Calculated properties

Calculations on Ir29PtAl6 (space group Cmmm) with HISS yield an electronic DOS in a window of about ±0.4 eV centered on the Fermi energy of 0.556 states/eV per atom. With HSE06, we obtain for a (1 0 1) slab of AuAg2S2 (space group I4/mmm) (film thickness 7.2 Å) an electronic DOS in a window of about ±0.2 eV centered on the Fermi energy of 0.410 states/eV per atom. Calculations on the (100) surface of Cu2MnSiS4 (space group I-42m) (10.6 Å film) with r2SCAN yield a conduction band minimum below the vacuum level of 5.62 eV. With r2SCAN, we obtain for Zr2IrP (space group P2_1/m) an electronic DOS in a window of about ±0.2 eV centered on the Fermi energy of 0.634 states/eV per atom. With vdW-DF2, we obtain for Hf substituting for La in La2Ir2Cu (space group C2/m) (1 in 12) (remark: doubtful: it includes the strain energy of another functional's geometry) a substitution energy of 0.64 eV. With r²SCAN+D3(BJ)-ATM, we obtain for an atomically thin sheet of W3Mo2S10 (space group Cm) (N = 2 layers) (remark: doubtful) a VBM depth below vacuum of 5.51 eV. With r²SCAN+D4, we obtain for a neutral missing I atom (v_I) (6-fold site) in Cs2CuAuI6 (space group I4/mmm) (30-atom host supercell) a total magnetic moment per cell of 1 μ_B and a highest spin magnetic moment among all atomic sites of 0.302 μ_B. With SevenNet-0 (machine-learned potential), we obtain for the (10-10) surface of PdNi5 (space group P-3m1) (6.6 Å film) a surface energy of 1.68 J/m². Calculations on neutral antisite Te on the Ge sublattice (Te_Ge) in Ca2SnGeTe4 (space group P2/m) (32-atom host supercell) with HSE12 yield a calculated largest gap near EF of 1.123 eV and a calculated gap between the highest occupied and lowest unoccupied levels of 1.123 eV. With PBEsol, we obtain for RhCuAg7 (space group Imm2) a bulk modulus B of 135 GPa. With r2SCAN, we obtain for In substituting for Pb (site 3 of 4) in MgPb7Se8 (space group P-1) (1 in 14) an a-axis lattice constant of 4.279 angstrom, a lattice constant b of 7.475 angstrom, a lattice constant c of 14.27 angstrom, an average distance from the impurity site to the 6 nearest atoms of 2.970 angstrom and a volumetric strain based on volume per atom of -1.068 %. Calculations on a (11-20) slab of Lu2O2Se (space group P6_3/mmc) (film thickness 5.6 Å) with vdW-DF-cx yield a VBM depth below vacuum of 4.91 eV. Calculations on a (10-10) slab of MgY2S3 (space group P-3m1) (film thickness 9.8 Å) with r2SCAN (remark: doubtful) yield an electronic DOS in a window of about ±0.2 eV centered on the Fermi energy of 0.426 states/eV per atom. Calculations on neutral antisite Au on the Ni sublattice (Au_Ni) (5-fold site) in Ca2AuNi3Ge4 (space group P-4m2) (30-atom host supercell) with r²SCAN+rVV10 yield an electronic DOS in a window of about ±0.4 eV centered on the Fermi energy of 0.460 states/eV per atom. With HSEsol, we obtain for Ta4Ru3Al (space group P4/mmm) an electronic DOS in a window of about ±0.2 eV centered on the Fermi energy of 0.687 states/eV per atom. Calculations on TaNb3Co2Si4 (space group C2) with PBEsol (remark: doubtful: it relaxed to a cell whose proportions differ from the given one's by over 8%) yield an electronic DOS in a window of about ±0.4 eV centered on the Fermi energy of 0.605 states/eV per atom, a Voigt–Reuss–Hill shear modulus of 138.0 GPa, an E_VRH of 344.0 GPa, a highest zone-center phonon frequency of the computed cell of 492.4 cm^-1, a Nb2CoSi2–Ta2CoSi2 mixing energy (Immm endmembers as reference) of -1.104 meV per atom and a Poisson's ratio (Hill) of 0.246.